Computed values

F6MnNi [R-3, No. 148] was studied in r²SCAN+U, where its shear modulus equals 40 GPa and its Young's modulus equals 89 GPa.